First-principles data

Mn2Ni (No. 62) was studied in DFT-r2SCAN, where its energy of formation equals -0.15 eV/atom.

Within DFT-r2SCAN, AlCo3Mn2 (No. 65) is found to have an energy of formation of -0.27 eV/atom.

Within DFT-r2SCAN, Pd2RaSb (No. 62) is found to have an energy of formation of -0.74 eV/atom.

Within HSEsol, CsGaP (No. 71) is found to have an energy of formation of -0.41 eV/atom.

Ag3GeHf20Sn12 (No. 162) was studied in DFT-r2SCAN, where its energy of formation equals -0.42 eV/atom.

GaLaMg (No. 189) was studied in DFT-r2SCAN, where its energy of formation equals -0.55 eV/atom.

S6SbTi2 (No. 12) was studied in r²SCAN+rVV10, where its energy of formation equals -1.06 eV/atom.

Within optB86b-vdW, LiCaP (Pnma) is found to have an energy of formation of -1.12 eV/atom.

CN (No. 166) was studied in DFT-r2SCAN, where its energy of formation equals 0.30 eV/atom.

Within DFT-r2SCAN, Pt2NiSi (Pnma) is found to have an energy of formation of -0.51 eV/atom.

AgDy2O4 (No. 64) was studied in r²SCAN+rVV10, where its energy of formation equals -2.90 eV/atom.

In3Mg2Zr (No. 65) was studied in DFT-r2SCAN, where its energy of formation equals -0.29 eV/atom.

La3OTi (No. 221) was studied in r²SCAN+rVV10, where its energy of formation equals -1.12 eV/atom.

Na2O4U (No. 55) was studied in DFT-r2SCAN, where its energy of formation equals -2.82 eV/atom. When it is measured, the formation enthalpy is -1897.3 kJ/mol (α, 298.15 K, solution calorimetry).

Within DFT-r2SCAN, Mo16Ni31Os (No. 42) is found to have an energy of formation of -0.03 eV/atom.

Ag2CdSnSeS3 (Pc) was studied in r²SCAN+rVV10, where its energy of formation equals -0.42 eV/atom.

Ti2Co11 (R-3m) was studied in DFT-r2SCAN, where its energy of formation equals -0.04 eV/atom.

Within DFT-r2SCAN, AlFeZr (No. 63) is found to have an energy of formation of -0.40 eV/atom.

Within DFT-r2SCAN, Au4Pd4Zr (No. 139) is found to have an energy of formation of -0.45 eV/atom.

Bi2CaSe4 (No. 166) was studied in vdW-DF3-opt2, where its energy of formation equals -0.86 eV/atom.

Within r²SCAN+rVV10, F7NbOSe (No. 62) is found to have an energy of formation of -2.62 eV/atom.

Ge2Te3 (No. 147) was studied in DFT-r2SCAN, where its energy of formation equals -0.06 eV/atom.

CuO2Pd (No. 131) was studied in DFT-r2SCAN, where its energy of formation equals -0.69 eV/atom.

Within DFT-r2SCAN, BaSi2O5 (Cmce) is found to have an energy of formation of -3.02 eV/atom. As measured, BaSi2O5 (Pnma) has a formation enthalpy of -2553.1 kJ/mol (298 K).